{"compound": "BaNb5O8 (barium niobium oxide)", "space_group": "P4/m, No. 83", "system": "neutral vacant niobium site (4-fold site), 28-atom host supercell, chemical potentials taken from the elemental phases", "method": "r2SCAN meta-GGA", "E_form [eV]": 4.29}
{"compound": "Ca2Zn3Ga4Sn", "space_group": "P-4m2", "system": "neutral Zn vacancy (8-fold site), 30-atom cell, from the pure elements", "method": "PET-OMat-S (machine-learned potential)", "E_form [eV]": 0.49}
{"compound": "Pb4SnS4Se", "space_group": "Cm, No. 8", "system": "neutral fluorine at an interstitial site, 30-atom host supercell, chemical potentials taken from the elemental phases", "method": "r2SCAN+SOC", "remark": "doubtful: it includes the strain energy of another functional's geometry", "E_form [eV]": -2.23}
{"compound": "ScPt3Al2 intermetallic", "space_group": "P63/mmc, No. 194", "system": "neutral scandium-on-aluminum antisite, 48-atom host supercell, chemical potentials taken from the elemental phases", "method": "MACE-MPA-0 (machine-learned potential)", "E_form [eV]": 0.14}
{"compound": "InGaZnO4 (indium gallium zinc oxide)", "space_group": "R3m, No. 160", "system": "neutral sulfur at an interstitial site, 28-atom host supercell, chemical potentials taken from the elemental phases", "method": "HSE06 hybrid DFT", "remark": "doubtful: it includes the strain energy of another functional's geometry", "E_form [eV]": 4.36}
{"compound": "Hf4TiSe10 (hafnium titanium selenide)", "space_group": "P-3m1, No. 164", "system": "neutral vacant selenium site (site 5 of 5), 45-atom host supercell, chemical potentials taken from the elemental phases", "method": "r2SCAN+D3(BJ)", "E_form [eV]": 4.06}
{"compound": "ScPtNiSn intermetallic", "space_group": "F-43m, No. 216", "system": "neutral nickel-on-tin antisite, 32-atom host supercell, chemical potentials taken from the elemental phases", "method": "GGA-PBEsol", "E_form [eV]": 1.20}
{"compound": "La8PtAs3Te4", "space_group": "R-3m, No. 166", "system": "neutral tellurium self-interstitial, 32-atom host supercell, chemical potentials taken from the elemental phases", "method": "PET-OMat-S (machine-learned potential)", "E_form [eV]": -1.08}
{"compound": "La2Au3Ga5 intermetallic", "space_group": "P-4m2, No. 115", "system": "neutral vacant gallium site (site 2 of 4), 30-atom host supercell, chemical potentials taken from the elemental phases", "method": "GGA-PBEsol", "E_form [eV]": 0.97}
{"compound": "SbP", "space_group": "P-1, No. 2", "system": "neutral phosphorus-on-antimony antisite, 36-atom host supercell, P-rich regime", "method": "rVV10", "remark": "doubtful: the cells may differ in a second way, such as a distortion that only some of them made, so their differences needn't come from the stated change", "E_form [eV]": 0.23}
{"compound": "CaC4O4", "space_group": "I41/amd", "system": "neutral C vacancy (2-fold site), 36-atom cell, from the pure elements", "method": "GGA-PBEsol", "E_form [eV]": 1.36}
{"compound": "TiV3O8 (titanium vanadium oxide)", "space_group": "Pm, No. 6", "system": "neutral vacant vanadium site (site 1 of 3), 24-atom host supercell, chemical potentials taken from the elemental phases", "method": "r2SCAN+rVV10", "remark": "doubtful: it includes the strain energy of another functional's geometry", "E_form [eV]": 5.62}
{"compound": "Y5Zr3N8", "space_group": "R-3m", "system": "neutral N vacancy (next to 3 Y and 3 Zr), 32-atom cell, from the pure elements", "method": "HSE06 hybrid DFT", "remark": "doubtful: it includes the strain energy of another functional's geometry", "E_form [eV]": 4.00}
{"compound": "HNiOF", "space_group": "R3m, No. 160", "system": "neutral vacant oxygen site, 28-atom host supercell, chemical potentials taken from the elemental phases", "method": "r2SCAN meta-GGA", "E_form [eV]": 4.03}
{"compound": "Ga5N2P2Sb", "space_group": "Cm, No. 8", "system": "neutral vacant gallium site (site 3 of 5), 30-atom host supercell, chemical potentials taken from the elemental phases", "method": "PET-MAD-S 1.6 (machine-learned potential)", "E_form [eV]": 3.23}
{"compound": "MgRh4Ge6 (magnesium rhodium germanide)", "space_group": "I-42m, No. 121", "system": "neutral nitrogen at an interstitial site, 33-atom host supercell, chemical potentials taken from the elemental phases", "method": "HSE06 hybrid DFT", "remark": "doubtful: it includes the strain energy of another functional's geometry", "E_form [eV]": 1.87}
{"compound": "Fe4CoAl5 intermetallic", "space_group": "P4/mmm, No. 123", "system": "neutral oxygen at an interstitial site, 40-atom host supercell, chemical potentials taken from the elemental phases", "method": "r2SCAN+rVV10", "remark": "doubtful: it includes the strain energy of another functional's geometry", "E_form [eV]": -2.69}
{"compound": "RuIr2Co intermetallic", "space_group": "I-4m2, No. 119", "system": "neutral vacant iridium site (site 1 of 2), 32-atom host supercell, chemical potentials taken from the elemental phases", "method": "r2SCAN meta-GGA", "remark": "doubtful: the cells may be in different spin or electronic states, so their differences needn't come from the stated change", "E_form [eV]": 0.93}
{"compound": "ZrTa5C6 (zirconium tantalum carbide)", "space_group": "P2/m, No. 10", "system": "neutral vacant tantalum site (site 3 of 3), 24-atom host supercell, chemical potentials taken from the elemental phases", "method": "GGA-PBEsol", "E_form [eV]": 5.36}
{"compound": "Mg2TiSn intermetallic", "space_group": "P4/mmm, No. 123", "system": "neutral titanium-on-magnesium antisite, 32-atom host supercell, chemical potentials taken from the elemental phases", "method": "r2SCAN+SOC", "remark": "doubtful: it includes the strain energy of another functional's geometry", "E_form [eV]": -0.06}
{"compound": "Zr2Ta2AlC3 (zirconium tantalum aluminum carbide)", "space_group": "P3m1, No. 156", "system": "neutral tantalum-on-zirconium antisite (site 2 of 4), 48-atom host supercell, chemical potentials taken from the elemental phases", "method": "PET-OMAD-S (machine-learned potential)", "E_form [eV]": 0.26}
{"compound": "Mg6CdZnO8 (magnesium cadmium zinc oxide)", "space_group": "Cmmm, No. 65", "system": "neutral vacant oxygen site (next to 5 Mg and 1 Zn), 32-atom host supercell, chemical potentials taken from the elemental phases", "method": "r2SCAN meta-GGA", "E_form [eV]": 6.56}
{"compound": "W3Mo4 intermetallic", "space_group": "I4/mmm, No. 139", "system": "neutral vacant tungsten site (next to 4 Mo and 4 W), 35-atom host supercell, W-rich regime", "method": "HSE06 hybrid DFT", "remark": "doubtful: it includes the strain energy of another functional's geometry", "E_form [eV]": 3.97}
{"compound": "Ga8P2As3Sb3", "space_group": "Pm, No. 6", "system": "neutral vacant gallium site (site 4 of 8), 32-atom host supercell, chemical potentials taken from the elemental phases", "method": "DFT-LDA", "remark": "doubtful: it includes the strain energy of another functional's geometry", "E_form [eV]": 2.64}